Simulation summary

reaction of the SiGe model cluster Si(GeH<sub>3</sub>)<sub>2</sub>(OH)-GeH<sub>3</sub> with HF<sub>2</sub>⁻ and NH<sub>4</sub>⁺ in water that breaks the Si–Ge bond, with 3 extra water molecules treated explicitly, 1 mol L⁻¹ preassembled etchant, via an associative pathway by ωB97M-V/C-PCM//B3LYP-D4 (remark: this method missed its lab check; the change with temperature is unreliable; ωB97M-V's barriers for Ge and SiGe are far above those from measured etch rates) => log10 of the Eyring rate per bond in s⁻¹ (80 °C, 1 mol/L of preassociated etchant) 1.7
aqueous Sc-N scission with H<sub>3</sub>PO<sub>4</sub> as the etching species (ScF<sub>2</sub>(H<sub>2</sub>O)-NHSc(OH)<sub>2</sub>(H<sub>2</sub>O) cluster for ScN), 3 additional explicit H₂O, etchant at 1 mol L⁻¹, path starting with binding of the new group at the metal center by ωB97M-V/C-PCM//B3LYP-D4 (remark: this method missed its lab check; the change with temperature is unreliable; the metal has fewer neighbors than in many solids, so may react far more easily than its film; the metal may hold too few waters; ωB97M-V's barriers on metals are below measured ones; forms with a further bridge, which can be much lower, were left out) => log10 of the Eyring rate per bond in s⁻¹ (80 °C, 1 mol/L of etchant) 2.8, log10 of the Eyring rate per bond in s⁻¹ (160 °C, 1 mol/L of etchant) 4.5
H<sub>2</sub>O<sub>2</sub>/NH<sub>3</sub> oxidation of the Ge-Ge bond in Ge(OH)<sub>3</sub>-GeH<sub>3</sub>, a cluster model of germanium, in water, extra explicit H2O: 3, etchant: 1 M and preassociated, oxidation: multistep by ωB97M-V/C-PCM//B3LYP-D4 (remark: this method missed its lab check; the change with temperature is unreliable; probably too high, as this functional overestimates saddles with a long O-O bond; ωB97M-V's barriers for Ge and SiGe are far above those from measured etch rates) => log10 of the Eyring rate per bond in s⁻¹ (80 °C, 1 mol/L of preassociated etchant) -3.8
Ge–O scission by HF<sub>2</sub>⁻(aq) in the Ge(OH)<sub>3</sub>-OSiH<sub>3</sub> cluster representing the oxide of SiGe, 1 extra explicit H2O, 1 M etchant, associative mechanism by r2SCAN-D4/SMD//B3LYP-D4 (remark: this method missed its lab check; the change with temperature is unreliable; with so few waters the barrier may be far off) => log10 of the Eyring rate per bond in s⁻¹ (80 °C, 1 mol/L of etchant) 9.7
rupture of the Si–N linkage upon H<sub>2</sub>PO<sub>4</sub>⁻ attack on SiH(OH)<sub>2</sub>–NHSiH<sub>3</sub> (a molecular model of silicon nitride) in aqueous media, 3 additional explicit water molecules, 1 M etchant, associative mechanism by PBE0-D3(BJ)/SMD//B3LYP-D4 (remark: this method missed its lab check; the change with temperature is unreliable; ωB97M-V's Si-N barriers are far below those from measured etch rates) => log10 of the Eyring rate per bond in s⁻¹ (80 °C, 1 mol/L of etchant) 2.9, log10 of the Eyring rate per bond in s⁻¹ (160 °C, 1 mol/L of etchant) 2.8
rupture of the Si–N linkage upon HF<sub>2</sub>⁻ attack on Si(OH)<sub>3</sub>–NHSiH<sub>3</sub> (a molecular model of silicon nitride) in aqueous media, 2 additional explicit water molecules, 1 M etchant, associative mechanism by ωB97M-V/C-PCM//B3LYP-D4 (remark: this method missed its lab check; the change with temperature is unreliable; ωB97M-V's Si-N barriers are far below those from measured etch rates) => log10 of the Eyring rate per bond in s⁻¹ (80 °C, 1 mol/L of etchant) 2.4
Ge–H bond rupture in aqueous medium with F⁻ as the etching species (SiGe represented by the cluster GeH<sub>2</sub>(SiH<sub>3</sub>)–H), adduct-free direct pathway, 1 M etchant, 3 added explicit waters by r2SCAN-D4/SMD//B3LYP-D4 (remark: this method missed its lab check; ωB97M-V's barriers for Ge and SiGe are far above those from measured etch rates) => log10 of the Eyring rate per bond in s⁻¹ (25 °C, 1 mol/L of etchant) -13.8
Si–Ge bond cleavage in Si(GeH<sub>3</sub>)(SiH<sub>3</sub>)(OH)-GeH<sub>3</sub> (a cluster model of SiGe) by F⁻ in aqueous solution, 3 additional explicit water molecules, 1 M etchant, associative mechanism by r2SCAN-D4/SMD//B3LYP-D4 (remark: this method missed its lab check; the change with temperature is unreliable; ωB97M-V's barriers for Ge and SiGe are far above those from measured etch rates) => log10 of the Eyring rate per bond in s⁻¹ (80 °C, 1 mol/L of etchant) 4.9
Si-Si bond-breaking attack of OH⁻(aq) on the SiF<sub>3</sub>-Si(SiH<sub>3</sub>)<sub>3</sub> cluster model of silicon, 3 additional explicit water molecules, 1 M etchant, associative mechanism by ωB97M-V/SMD//B3LYP-D4 (remark: this method missed its lab check; the change with temperature is unreliable) => log10 of the Eyring rate per bond in s⁻¹ (80 °C, 1 mol/L of etchant) 6.0
Ge–Ge oxidation by H<sub>2</sub>O<sub>2</sub>(aq) in the Ge(GeH<sub>3</sub>)<sub>3</sub>-GeH<sub>3</sub> cluster model of Ge, oxidation in a single elementary step, 1 molar etchant, 3 more waters included explicitly by PBE0-D3(BJ)/SMD//B3LYP-D4 (remark: this method missed its lab check; the change with temperature is unreliable; another saddle is lower in this method; ωB97M-V's barriers for Ge and SiGe are far above those from measured etch rates) => log10 of the Eyring rate per bond in s⁻¹ (80 °C, 1 mol/L of etchant) -13.1
Ge-Si bond-breaking step in wet etching of SiGe (modeled by the GeH<sub>2</sub>(SiH<sub>3</sub>)-SiH<sub>3</sub> cluster) by liquid water, direct pathway with no adduct intermediate, in pure water, 2 extra water molecules treated explicitly by ωB97M-V/C-PCM//B3LYP-D4 (remark: this method missed its lab check; the change with temperature is unreliable; ωB97M-V's barriers for Ge and SiGe are far above those from measured etch rates) => log10 of the Eyring rate per bond in s⁻¹ (80 °C, in pure water) -20.4, log10 of the Eyring rate per bond in s⁻¹ (160 °C, in pure water) -15.6
Si–N bond cleavage in Si(NH<sub>2</sub>)(OH)<sub>2</sub>-NHSiH<sub>3</sub> (a silicon nitride cluster model) by HF<sub>2</sub>⁻ with NH<sub>4</sub>⁺ in aqueous solution, with 3 extra water molecules treated explicitly, 1 mol L⁻¹ preassembled etchant, via an associative pathway by PBE0-D3(BJ)/SMD//B3LYP-D4 (remark: this method missed its lab check; the change with temperature is unreliable; probably overstates the barrier, as another protonated group would leave first; ωB97M-V's Si-N barriers are far below those from measured etch rates) => log10 of the Eyring rate per bond in s⁻¹ (80 °C, 1 mol/L of preassociated etchant) 6.4
H<sub>3</sub>O⁺-assisted cleavage of the Si–O bond by H<sub>3</sub>PO<sub>4</sub> in water for the SiF<sub>3</sub>-OSiH<sub>3</sub> cluster model of SiO<sub>2</sub>, with 3 extra water molecules treated explicitly, 1 mol L⁻¹ preassembled etchant, via an associative pathway by PBE0-D3(BJ)/SMD//B3LYP-D4 (remark: this method missed its lab check; the change with temperature is unreliable; rough, as its top isn't a saddle) => log10 of the Eyring rate per bond in s⁻¹ (80 °C, 1 mol/L of preassociated etchant) 2.7, log10 of the Eyring rate per bond in s⁻¹ (160 °C, 1 mol/L of preassociated etchant) 2.8
Hf-N cleavage by aqueous HF<sub>2</sub>⁻ etchant on surface-oxidized Hf nitride (surface cluster model Hf(OH)<sub>3</sub>-NHHf(OH)<sub>3</sub>), 3 additional explicit H₂O, etchant at 1 mol L⁻¹, path starting with binding of the new group at the metal center by PBE0-D3(BJ)/SMD//B3LYP-D4 (remark: this method missed its lab check; the change with temperature is unreliable; rough, as its top isn't a saddle; the metal has fewer neighbors than in many solids, so may react far more easily than its film; the metal may hold too few waters; ωB97M-V's barriers on metals are below measured ones; forms with a further bridge, which can be much lower, were left out) => log10 of the Eyring rate per bond in s⁻¹ (80 °C, 1 mol/L of etchant) 4.0
Si–Si bond scission in SiH<sub>2</sub>(OH)-SiH<sub>3</sub> (Si cluster model) by aqueous F⁻ in the presence of NH<sub>4</sub>⁺, with 3 extra water molecules treated explicitly, 1 mol L⁻¹ preassembled etchant, via an associative pathway by DLPNO-CCSD(T)/CBS//B3LYP-D4 plus ωB97M-V/SMD solvation (remark: this method missed its lab check; the change with temperature is unreliable) => log10 of the Eyring rate per bond in s⁻¹ (80 °C, 1 mol/L of preassociated etchant) 1.9
aqueous-phase F⁻ + SiF<sub>3</sub>-SiF<sub>3</sub> step cleaving the Si-Si bond (cluster representation of silicon), 3 additional explicit water molecules, 1 M etchant, associative mechanism by PBE0-D3(BJ)/SMD//B3LYP-D4 (remark: this method missed its lab check; the change with temperature is unreliable) => log10 of the Eyring rate per bond in s⁻¹ (80 °C, 1 mol/L of etchant) 5.0
acid hydrolysis of the Si–O bond in the SiO<sub>2</sub> cluster model Si(OSiH<sub>3</sub>)(OH)<sub>2</sub>-OH by aqueous H<sub>3</sub>O⁺, 3 additional explicit water molecules, 1 M etchant, associative mechanism by DLPNO-CCSD(T)/CBS//B3LYP-D4 plus ωB97M-V/SMD solvation (remark: this method missed its lab check; the change with temperature is unreliable; probably too high, as the hydronium must stay beside the bond) => log10 of the Eyring rate per bond in s⁻¹ (80 °C, 1 mol/L of etchant) -0.2, log10 of the Eyring rate per bond in s⁻¹ (160 °C, 1 mol/L of etchant) 0.3
breaking of the silicon-silicon bond in Si(SiH<sub>3</sub>)F<sub>2</sub>-SiH<sub>3</sub> (a molecular model of silicon) by the F⁻ ion in water, 6 additional explicit water molecules, 1 M etchant, associative mechanism by PBE0-D3(BJ)/SMD//B3LYP-D4 (remark: this method missed its lab check; the change with temperature is unreliable) => log10 of the Eyring rate per bond in s⁻¹ (80 °C, 1 mol/L of etchant) 3.0
aqueous cleavage of the Si-N bond of Si(SiH3)3-NHSiH3 (a cluster model of silicon-rich nitride) by F⁻, 3 additional explicit water molecules, 1 M etchant, associative mechanism by PBE0-D3(BJ)/SMD//B3LYP-D4 (remark: this method missed its lab check; the change with temperature is unreliable; the vibrations don't confirm a saddle; ωB97M-V's Si-N barriers are far below those from measured etch rates) => log10 of the Eyring rate per bond in s⁻¹ (80 °C, 1 mol/L of etchant) -0.8
Ti-O bond-breaking step in the wet etch of Ti(OH)<sub>3</sub>-OSi(OH)<sub>3</sub> (cluster model of Ti silicate) by aqueous H<sub>2</sub>O<sub>2</sub> (O-O bond retained), 3 additional explicit H₂O, etchant at 1 mol L⁻¹, path starting with binding of the new group at the metal center by r2SCAN-D4/SMD//B3LYP-D4 (remark: this method missed its lab check; the metal has fewer neighbors than in many solids, so may react far more easily than its film; the metal may hold too few waters; ωB97M-V's barriers on metals are below measured ones; forms with a further bridge, which can be much lower, were left out) => log10 of the Eyring rate per bond in s⁻¹ (25 °C, 1 mol/L of etchant) 6.2
Si-N bond breaking in silicon nitride (modeled by the cluster Si(OH)3-NHSi(OH)3) by an aqueous etchant of HF plus H3PO4, 3 further explicit waters, etchant at 1 mol/L, its parts already together, associative path by ωB97M-V/C-PCM//B3LYP-D4 (remark: this method missed its lab check; the change with temperature is unreliable; rough, as its top isn't a saddle; ωB97M-V's Si-N barriers are far below those from measured etch rates) => log10 of the Eyring rate per bond in s⁻¹ (80 °C, 1 mol/L of preassociated etchant) 5.3, log10 of the Eyring rate per bond in s⁻¹ (160 °C, 1 mol/L of preassociated etchant) 4.5
rupture of the Si–N linkage upon OH⁻ attack on SiF<sub>3</sub>–NHSiH<sub>3</sub> (a molecular model of silicon nitride) in aqueous media, 4 additional explicit water molecules, 1 M etchant, associative mechanism by DLPNO-CCSD(T)/CBS//B3LYP-D4 plus ωB97M-V/SMD solvation (remark: this method missed its lab check; the change with temperature is unreliable; ωB97M-V's Si-N barriers are far below those from measured etch rates) => log10 of the Eyring rate per bond in s⁻¹ (80 °C, 1 mol/L of etchant) 4.0
the aqueous cleavage of the Si-Si bond of Si(OH)3-SiH2CH3 (a cluster model of carbon-doped silicon) by HF, 3 further explicit waters, etchant at 1 mol/L, associative path by ωB97M-V/C-PCM//B3LYP-D4 (remark: this method missed its lab check; the change with temperature is unreliable) => log10 of the Eyring rate per bond in s⁻¹ (80 °C, 1 mol/L of etchant) -5.1
cleavage of the Si–O bond by the oxygen atom of NH<sub>2</sub>OH in a SiF<sub>3</sub>-OSiH<sub>3</sub> cluster representing SiO<sub>2</sub> in water, 3 additional explicit water molecules, 1 M etchant, associative mechanism by ωB97M-V/C-PCM//B3LYP-D4 (remark: this method missed its lab check; the change with temperature is unreliable) => log10 of the Eyring rate per bond in s⁻¹ (80 °C, 1 mol/L of etchant) 5.8
the aqueous oxidation of the Si-Ge bond of SiF3-Ge(SiH3)3 (a cluster model of SiGe) by HO2⁻, 3 further explicit waters, etchant at 1 mol/L, multistep oxidation by ωB97M-V/C-PCM//B3LYP-D4 (remark: this method missed its lab check; the change with temperature is unreliable; ωB97M-V's barriers for Ge and SiGe are far above those from measured etch rates) => log10 of the Eyring rate per bond in s⁻¹ (80 °C, 1 mol/L of etchant) 7.6
OH⁻ attack on SiH<sub>3</sub>–OSiH<sub>3</sub> (molecular model of HSQ) in water with cleavage of the Si–O bond, 3 additional explicit water molecules, 1 M etchant, associative mechanism by r2SCAN-D4/SMD//B3LYP-D4 (remark: this method missed its lab check; the change with temperature is unreliable) => log10 of the Eyring rate per bond in s⁻¹ (80 °C, 1 mol/L of etchant) 7.2
aqueous cleavage of the Si-C bond of Si(OH)-CH2 at a corner of the cage Si4(CH2)6, whose other corners bear H (a cluster model of SiC) by acid hydrolysis with H3O⁺, with 3 extra water molecules treated explicitly, 1 mol L⁻¹ etchant, via a dissociative pathway by r2SCAN-D4/SMD//B3LYP-D4 (remark: this method missed its lab check; the change with temperature is unreliable; probably too high, as the hydronium must stay beside the bond) => log10 of the Eyring rate per bond in s⁻¹ (80 °C, 1 mol/L of etchant) -10.2, log10 of the Eyring rate per bond in s⁻¹ (160 °C, 1 mol/L of etchant) -7.8
the aqueous cleavage of the Si-Si bond of SiH-Si at a corner of a ten-atom cage cut from silicon and capped with H, as on a (111) face (a cluster model of silicon) by OH⁻, 3 further explicit waters, etchant at 1 mol/L, associative path by LC-ωPBE-D3(BJ)/SMD//B3LYP-D4 (remark: this method missed its lab check; the change with temperature is unreliable) => log10 of the Eyring rate per bond in s⁻¹ (80 °C, 1 mol/L of etchant) 0.0
Si–Si bond cleavage by aqueous NH<sub>2</sub>O⁻ at the (100)-like SiHF-Si edge site of the H-terminated Si10 cage cluster, 3 additional explicit water molecules, 1 M etchant, associative mechanism by ωB97M-V/C-PCM//B3LYP-D4 (remark: this method missed its lab check; the change with temperature is unreliable; another path, with a much lower barrier, may be taken instead) => log10 of the Eyring rate per bond in s⁻¹ (80 °C, 1 mol/L of etchant) 5.0
the aqueous cleavage of the Hf-O bond of Hf(OSiH3)2(OH)-OSiH3 (a cluster model of a silicate of Hf) by F⁻, 3 further explicit waters, etchant at 1 mol/L, a path on which the metal first binds the new group by LC-ωPBE-D3(BJ)/SMD//B3LYP-D4 (remark: this method missed its lab check; the change with temperature is unreliable; the metal has fewer neighbors than in many solids, so may react far more easily than its film; the metal may hold too few waters; ωB97M-V's barriers on metals are below measured ones; forms with a further bridge, which can be much lower, were left out) => log10 of the Eyring rate per bond in s⁻¹ (80 °C, 1 mol/L of etchant) 3.5
aqueous Si-N bond-breaking etch reaction between two HF molecules and the Si(NHSiH<sub>3</sub>)(NH<sub>2</sub>)<sub>2</sub>-NH<sub>2</sub> cluster model of SiN_x, with 3 extra water molecules treated explicitly, 1 mol L⁻¹ preassembled etchant, via an associative pathway by PBE0-D3(BJ)/SMD//B3LYP-D4 (remark: this method missed its lab check; the change with temperature is unreliable; ωB97M-V's Si-N barriers are far below those from measured etch rates) => log10 of the Eyring rate per bond in s⁻¹ (80 °C, 1 mol/L of preassociated etchant) 5.9
aqueous Ga-O scission with H<sub>3</sub>PO<sub>4</sub> as the etching species (GaCl<sub>2</sub>(H<sub>2</sub>O)-OGa(OH)<sub>2</sub>(H<sub>2</sub>O) cluster for Ga<sub>2</sub>O<sub>3</sub>), 3 additional explicit H₂O, etchant at 1 mol L⁻¹, path starting with binding of the new group at the metal center by ωB97M-V/C-PCM//B3LYP-D4 (remark: this method missed its lab check; the change with temperature is unreliable; a structure keeps a stray imaginary mode; the metal has fewer neighbors than in many solids, so may react far more easily than its film; the metal may hold too few waters; ωB97M-V's barriers on metals are below measured ones; forms with a further bridge, which can be much lower, were left out) => log10 of the Eyring rate per bond in s⁻¹ (80 °C, 1 mol/L of etchant) 8.2, log10 of the Eyring rate per bond in s⁻¹ (160 °C, 1 mol/L of etchant) 9.0